formula  symmetry  method  result
La5Ag2Sb (lanthanum silver antimonide)  I4/mcm, tetragonal  r²SCAN  La 5d electron count per atom (filled states) 2.3; band center ε_5d − EF of occupied La states -1.37 eV; La 4f electron count per atom (filled states) 0.1; band center ε_4f − EF of occupied La states -1.25 eV; Ag 4d electron count per atom (filled states) 9.7; band center ε_4d − EF of occupied Ag states -5.14 eV
InAlCr2O6  R3  r2SCAN+U  electron band mass 2.30 m0
Tl2Cu2US4  C2/m  r²SCAN  nearest-neighbour Cu–S distance 2.31 Å; nearest-neighbour U–S distance 2.70 Å; nearest-neighbour Tl–S distance 3.20 Å
intermetallic ZrBi3  Cmcm, orthorhombic  r2SCAN+rVV10  formation energy -0.24 eV atom⁻¹
GaVMoO6 (gallium vanadium molybdenum oxide)  P4_2nm, tetragonal  r2SCAN+U  electric field gradient (EFG) Vzz at gallium nuclei -4.24 ×10²¹ V/m²; EFG asymmetry parameter η at the Ga site 0.68; magnitude of CQ(Ga) 17.5 MHz; position of the highest-frequency peak in the gallium NQR spectrum 9.40 MHz; electric field gradient (EFG) Vzz at vanadium nuclei 4.40 ×10²¹ V/m²; EFG asymmetry parameter η at the V site 0.31
Ca2Pt3Ga4Si (calcium platinum gallium silicide)  P-4m2, tetragonal  r²SCAN  average QTAIM atomic volume of Ca 13.5 Å3; average QTAIM atomic volume of Pt 26.3 Å3; average QTAIM atomic volume of Ga 15.1 Å3; average QTAIM atomic volume of Si 19.0 Å3
intermetallic Sr3Ca2Ga2  C2/m, monoclinic  r²SCAN  intraband plasma frequency 2.72 eV; vF,rms 4.12 ×10⁵ m/s; electrical resistivity times electron MFP 31.6 ×10⁻¹⁶ Ω m²; minimum plasma energy ħω_p 1.13 eV; largest principal value of ωp 3.70 eV; product of resistivity and electron mean free path along the most favourable axis 19.6 ×10⁻¹⁶ Ω m²
Zn2InCr3S8  R-3m  r²SCAN  formation energy -0.99 eV atom⁻¹